First-principles data

triclinic Ca3MgFe2(CO3)6 [P-1, No. 2]
functional: r2SCAN+U
shear modulus: 38 GPa
Young's modulus: 101 GPa

tetragonal MoSi2, (001) surface plane
functional: r2SCAN+rVV10
surface energy: 2.74 J/m2

KHf4S8 [R-3m]
functional: the Boltzmann equation for a metal (r2SCAN, scaled by Ziman's formula, with PBEsol's spin-orbit correction)
phonon-limited resistivity at 77 K by Ziman's formula: 14.32 μΩ cm

monoclinic SrCa5O6 [C2/m, No. 12]
functional: HSE06 hybrid DFT
lattice thermal conductivity in its best direction at 600 K by the Boltzmann equation in HSE06: 4.43 W/(m K)

Mn2Pd5Au5 [C2/m]
functional: r2SCAN meta-GGA
net moment: 0.79 μB/atom

tetragonal Zr4AgIn3 [I4/mmm, No. 139]
functional: r2SCAN meta-GGA
remark: the magnetic order is undecided
largest atomic moment: 0.04 μB
magnetisation: 0.02 T
size of the spin polarisation at Fermi level: 7 %
lead of parallel spins over the best other order: 0.0 meV per magnetic atom

tetragonal MnFeAl [P4/nmm, No. 129]
functional: r2SCAN+rVV10
energy of formation: -0.19 eV/atom

cubic TaW [Fd-3m, No. 227]
functional: linear response in r2SCAN
electron-phonon coupling λ in r2SCAN: 0.40

NiAs-type NiBi [P63/mmc, No. 194]
functional: r2SCAN meta-GGA
bulk modulus: 102 GPa

Ho2HgPb3 [Amm2], (115) surface
functional: r2SCAN meta-GGA
surface energy: 0.73 J/m2

hexagonal Zr6FeGa2 [P-62m, No. 189]
functional: DFT (PBEsol)
density: 7.17 g/cm³
energy above competing phases: -13 meV/atom
states at Fermi level: 1.06 per eV per atom

monoclinic La3B2N5 [P21/c, No. 14]
functional: r2SCAN meta-GGA
energy of formation: -1.58 eV/atom

hexagonal Zn2GaO2N [P63mc, No. 186]
functional: DD-r2SCANH with spin-orbit coupling
computed band gap: 3.14 eV

PrThCo4 [Pmmm], (012) surface
functional: r2SCAN meta-GGA
work function: 3.53 eV

monoclinic P2Te3O11 [P21/c, No. 14]
functional: r2SCANh
remark: without LO-TO splitting
top optical phonon: 1190 cm-1

orthorhombic K2CdSiO4 [Pca21, No. 29]
functional: TASK
computed excess of the least direct gap over the band gap in TASK: 0.08 eV

monoclinic PtAs [P21/c, No. 14]
functional: r2SCAN meta-GGA
density: 12.44 g/cm³
energy above competing phases: 74 meV/atom
cohesive energy: 4.65 eV/atom
states at Fermi level: 0.32 per eV per atom

trigonal InGeO3 [P-31m, No. 162]
functional: HSE06 hybrid DFT
computed least direct gap: 3.01 eV
computed band gap with spin-orbit coupling: 2.72 eV

monoclinic Y3Pt4Ge6 [P21/m, No. 11], (011) surface plane
functional: r2SCAN meta-GGA
work function: 3.65 eV

Mg2HgF6 [P42/mnm], (103) surface
functional: r2SCAN meta-GGA
surface energy: 0.63 J/m2

orthorhombic La2Pt4Ga3 [Cmce, No. 64]
functional: r2SCAN meta-GGA
bulk modulus: 123 GPa

monoclinic Mn2Ti3O8 [C2/m, No. 12]
functional: r2SCAN+U, with HSE06's ε∞
static permittivity: 33.5

orthorhombic Sr3Si4 [Immm, No. 71]
functional: r2SCAN, from the Fermi surface
mean plasma frequency: 3.07 eV

fcc Ca
functional: r2SCAN meta-GGA
resistivity at 300 K of a square wire 8 nm wide in r2SCAN: 27.0 μΩ cm